Calculated properties

Crystal	Space group	Functional	Result	observed
Ca<sub>3</sub>CdZnAs<sub>2</sub>S<sub>2</sub>	No. 10	DFT-HSE06	theoretical minimum direct band gap 1.72 eV; theoretical E<sub>gap</sub> with SO coupling 1.59 eV	-
K2Li2BaNiAs2S2	Pmma	DFT-HSE06	theoretical minimum direct band gap 1.50 eV; theoretical E<sub>gap</sub> with SO coupling 1.50 eV	-
HfZr<sub>3</sub>TiTcSe<sub>12</sub>	No. 1	DFT-HSE06	theoretical minimum direct band gap 0.88 eV	-
PbPdO<sub>3</sub>	No. 148	HSE06+D3	theoretical minimum direct band gap 2.66 eV; theoretical E<sub>gap</sub> with SO coupling 2.03 eV; crystal density 8.04 g/cm^3; energy relative to competing phases 116 meV per atom	-
KB<sub>3</sub>CN<sub>2</sub>	No. 38	DFT-HSE06	theoretical minimum direct band gap 1.36 eV	-
tetragonal TlInSe2	I4/mcm	DFT-HSE06	theoretical minimum direct band gap 1.10 eV; theoretical E<sub>gap</sub> with SO coupling 0.89 eV	smallest direct gap 1.36 eV (TlSe type, single crystal, forbidden direct transition fit, optical absorption), band gap 1.22 eV (single crystal, 300 K, indirect)
Ag2TeO2F4	Pbcn	DFT-HSE06	theoretical minimum direct band gap 2.15 eV; theoretical E<sub>gap</sub> with SO coupling 2.06 eV	-
LiIn<sub>2</sub>AsTe<sub>2</sub>	No. 119	DFT-HSE06	theoretical minimum direct band gap 1.37 eV; theoretical E<sub>gap</sub> with SO coupling 1.14 eV	-